[r²SCAN] cubic perovskite CsCdF3 (Pm-3m), +2% biaxial strain in the (001) plane (remark: without LO-TO splitting): highest phonon wavenumber at q = 0 (without LO–TO splitting) = 415 cm^-1
[PET-MAD-S 1.6 (machine-learned potential)] GaAlSb2 (Cm) (remark: without LO-TO splitting): highest phonon wavenumber at q = 0 (without LO–TO splitting) = 327 cm^-1
[GGA-PBE] L10 VIr (P4/mmm), biaxial ε∥ = -0.75%, (001) plane (remark: without LO-TO splitting): highest phonon wavenumber at q = 0 (without LO–TO splitting) = 241 cm^-1
[SevenNet-l3i5+D3(BJ) (machine-learned potential)] Na2PbO2 (P212121) (remark: without LO-TO splitting): highest phonon wavenumber at q = 0 (without LO–TO splitting) = 528 cm^-1